Compound  Symmetry  Case  Theory  Remark  Result
Y3Rh2NiIn3  P-62m  -  DFT-PBEsol  -  lowest optical phonon at the zone centre (negative if imaginary) 79.70 cm⁻¹
Mg2Cd2S3Se  P3m1  cadmium-site mercury (HgCd) (next to 1 S and 3 Se), 1 in 8  MACE-MPA-0 (machine-learned potential)  -  substitution energy 0.91 eV
UCuSb2  P4/nmm  copper-site palladium (PdCu), 1 in 8  DFT-PBEsol  -  density of states within about 0.4 eV of the Fermi level 1.688 states/eV per atom; spin polarisation near the Fermi level 79.20 %; net spin moment of the cell 18.2 μB; largest spin moment on one atom 2.075 μB
CdI2-type hafnium disulfide  -  2D form, 2 layers  r2SCAN+D3(BJ)  -  ionization energy 6.69 eV
CaMgSn2O6  R3  -  HSE06+BSE  -  refractive index at 589 nm with excitons 2.033
Mg2Ga  P63/mmc  (10-10)-oriented surface, 10.8 Å film  v2-sregTM  doubtful  density of states within about 0.2 eV of the Fermi level 0.335 states/eV per atom
Mg3ZrAu2  Pmc21  (110)-oriented surface, 12.1 Å film  DFT-r2SCAN  -  work function 4.01 eV
PdCu3  -  (100)-oriented slab, about 7 Å thick, with Zn for the outermost Cu  DFT-PBEsol  -  density of states within about 0.2 eV of the Fermi level 0.465 states/eV per atom
InGa3N4  I-42m  -  DFT-PBEsol  -  formation energy -0.41 eV/atom
Ba2AgCu  R3m  (11-20)-oriented surface, 6.9 Å film  DFT-HSE06  doubtful: it includes the strain energy of another functional's geometry  surface energy 0.46 J/m2
A15 V3Pd  -  palladium-site niobium (Nb_Pd), 1 in 8  mBEEF  -  density of states within about 0.4 eV of the Fermi level 1.168 states/eV per atom
Heusler FeCo2Ga  -  gallium-site titanium (TiGa), 1 in 8  DFT-PBEsol  -  substitution energy -0.01 eV